| formula | space group | case | theory | remark | result | experimental value |
|---|---|---|---|---|---|---|
| Ag2PbBr4 | C2/m | (010) surface, 11.2 Å film | GGA-PBEsol | - | mean nearest-neighbour distance 2.627 Å; film thickness (nucleus to nucleus) 9.085 Å; minimum atomic pair distance r_min 2.497 Å | - |
| BaAlSiF | P4/nmm | neutral barium vacancy, 32-atom cell, from the pure elements | vdW-DF2 | doubtful | energy of formation 4.18 eV | - |
| TaV3B4 | Cm | - | RPA@r²SCAN | - | formation enthalpy -0.82 eV/atom | - |
| Ti2TaZn6 | P6/mmm | (10-10) surface, 18.9 Å film | r²SCAN | - | mean nearest-neighbour distance 2.567 Å; film thickness (nucleus to nucleus) 17.12 Å; minimum atomic pair distance r_min 2.411 Å | - |
| Ti4MoC4 | I4/m | (001) surface, 6.5 Å film | r²SCAN | - | calculated energy gap 0.00 eV | - |
| cinnabar (HgS) | - | - | SCAN0 | - | calculated widest band gap in the vicinity of the Fermi level 3.394 eV; calculated occupied-unoccupied gap 3.394 eV | band gap = 2.03 eV (α, direct) |
| Al8P7As | Amm2 | neutral phosphorus vacancy (site 2 of 5), 32-atom cell | LDA | doubtful | total spin magnetic moment of the cell 0.999 μB | - |
| Sc6NiZn5 | Cmmm | (010) surface plane, 20.8 Å film | r²SCAN+rVV10 | - | density of electronic states g(E) within roughly 0.2 eV on either side of the Fermi level 0.696 states/eV per atom | - |
| YCuSi | P63/mmc | (11-20) surface plane, 4.1 Å film | r²SCAN+D3(BJ)-ATM | - | γ_surf 1.76 J m⁻² | - |
| MoRhPt | I4mm | neutral rhodium antisite on the platinum site, 27-atom cell, from the pure elements | r²SCAN+SOC | doubtful: it includes the strain energy of another functional's geometry | energy of formation 0.20 eV | - |
| RuCoCuAl | F-43m | - | GGA-PBEsol | - | formation enthalpy -0.08 eV/atom | - |
| Hf4BiAsP2 | P-6m2 | (11-20) surface plane, 3.7 Å film | r²SCAN | - | work function 4.54 eV | - |
| Ag2CuZn3 | Cmmm | (010) surface plane, 12.6 Å film | r²SCAN | - | γ_surf 1.19 J m⁻² | - |
| GaBP2 | P3m1 | (11-20) surface plane, 5.2 Å film | GGA-PBEsol | - | ionization energy 5.15 eV | - |
| HfPdZn4 | P6/mmm | neutral interstitial nitrogen, 36-atom cell, from the pure elements | r²SCAN | - | energy of formation -0.60 eV | - |
| Hf2TiNi | P4/mmm | - | PET-OMat-S (machine-learned potential) | - | volume per atom 17.8 Å^3/atom | - |